We ran DSH on Ca3SeC3 (Cmmm) (+1.5% uniaxial strain along [010]) and found that its calculated band gap E_g is 1.51 eV.

We ran DFT-PBEsol on TaRhCu2 (I4/mmm) and found that its DOS near E_F (about ±0.2 eV) is 0.607 states/eV per atom, its average Fermi velocity is 3.688 10⁵ m/s, its polycrystalline shear modulus in the Voigt-Reuss-Hill approximation is 70.31 GPa, its E_Hill is 190.8 GPa, its stiffness matrix element C11 is 300.1 GPa and its stiffness matrix element C12 is 226.4 GPa.

We ran DFT (r2SCAN) on CaHg2ZnS4 (P3m1) and found that its V/N is 25.5 Å³/atom.

We ran N12 on MnRu2Al (R-3m) and found that its V/N is 12.8 Å³/atom.

We ran DFT (r2SCAN) on Cs5CuO2Te (P4/mmm) (remark: doubtful) and found that its direction-averaged optical dielectric constant is 3.496 and its isotropically averaged refractive index n(λ → ∞) is 1.870.

When Fr2AgGaF6 (Fm-3m) (+1.5% biaxial strain in the (111) plane) is calculated with optB86b-vdW, the E(ε) − E(0) is 1.346 meV/atom and the average in-plane stress (tensile positive) is 1.060 GPa.

We ran DFT (r2SCAN) on SrAg2S2 (I41/amd) (+2% uniaxial strain along [110]) and found that its V/N is 24.1 Å³/atom.

When CrRu3 (Pm-3m) is calculated with hybrid DFT (HSE06), the DOS near E_F (about ±0.4 eV) is 0.812 states/eV per atom and the highest Γ-point phonon frequency of the simulation cell is 253.3 cm^-1.

When PbCaS2 (R-3m) is calculated with PBEsol+D3, the heat of formation is -1.58 eV atom⁻¹.

We ran SevenNet-l3i5 (machine-learned potential) on GaBiS4 (Cmmm) and found that its heat of formation is -0.03 eV atom⁻¹.

We ran hybrid DFT (HSE06) on HgAl2SeTe3 (P1) (remark: without LO-TO splitting) and found that its highest optical phonon frequency at Γ is 352 cm^-1.

When CoNiTe2O2 (P4mm) (-1.2% biaxial strain in the (001) plane) is calculated with DFT (r2SCAN) (remark: doubtful; without LO-TO splitting), the highest optical phonon frequency at Γ is 574 cm^-1.

When In2AlAsSb2 (P3m1) (+1% biaxial strain in the (0001) plane) is calculated with r²SCAN+SOC, the E(ε) − E(0) is 1.993 meV/atom and the average in-plane stress (tensile positive) is 1.021 GPa.

We ran r²SCAN+D3(BJ)-ATM on K2ThSnSe2S2 (P2/m) and found that its direction-averaged optical dielectric constant is 5.680 and its isotropically averaged refractive index n(λ → ∞) is 2.383.

When Mn5Al3 (Im-3m) is calculated with hybrid DFT (HSE06), the lowest zone-centre optic mode frequency (negative when imaginary) is 34.79 cm^-1.

We ran PET-OMAD-S (machine-learned potential) on Cs3KSe2 (P-4m2) and found that its lowest zone-centre optic mode frequency (negative when imaginary) is 42.92 cm^-1.